We ran r²SCAN on an H interstitial near where pseudomorphic In0.5Ga0.5As meets the (001) face of InP (depth 8.9 Å in In0.5Ga0.5As from interface 1, As-bonded (1) at charge +1, Ga-bonded (1) at charge -1) (remark: one site in one model; one charge is only metastable; the same calculation in HSE06 missed its lab check) and found that its transition level above valence band of In0.5Ga0.5As (+1/0) is 0.81 eV, its transition level above valence band of In0.5Ga0.5As (+1/-1) is 0.53 eV and its transition level above valence band of In0.5Ga0.5As (0/-1) is 0.24 eV.

When a Ga atom (bonded to 5 O; 3.85 Å from the defect) at an O vacancy with one H 2.4 Å away (charge -1; as H on metal; the missing O was bonded to 1 Ga and 2 Zn; the metals nearest to the vacant site are Zn at 1.5 Å, Ga at 1.6 Å, Zn at 1.6 Å, Zn at 3.5 Å and Ga at 3.6 Å) in amorphous InGaZnO4 with a low mass density of 5.24 g cm⁻³ is calculated with r²SCAN (remark: such values missed their lab check; a learned potential made the glass; metals trap two of the electrons, and in HSE06 such forms are almost never as stable as charge +1), the quadrupole coupling C_Q of ⁷¹Ga is -8.4 MHz and the field-gradient asymmetry η is 0.76.

We ran r2SCAN+rVV10 on rev-vdW-DF2 geometries on an ordered monolayer of the amine C10H6F17N (R-NH2 → RNH2*, R = 1H,1H,2H,2H-perfluorodecyl) on hexagonal La2O3, clean (0001) surface (grafting density 2.49 molecules/nm², 1 per simulation cell) (remark: not checked against measurements) and found that its reaction energy per molecule (from the uncoated surface and the gas, negative if favourable) is -1.48 eV.

When an O atom (neighbours In at 2.07 Å (which has 5 O), In at 2.10 Å (6 O), In at 2.17 Å (6 O)) in amorphous oxide with a metal composition of In:Ga:Zn = 4:2:3 (defect-free quenched configuration #5, spectral broadening 1 eV, measured ZnO peak used as the energy calibration standard) is calculated with r2SCAN with a full core hole (remark: such values missed their lab check; a learned potential made the glass), the onset of the O K-edge absorption (where the cross-section reaches 0.25 Mb) is 531.21 eV, the centroid of the O K-edge absorption (over 528 to 548 eV) is 538.20 eV, the peak energy of the O K-edge absorption (1st of 2 peaks) is 532.7 eV and the peak energy of the O K-edge absorption (2nd of 2 peaks) is 537.4 eV.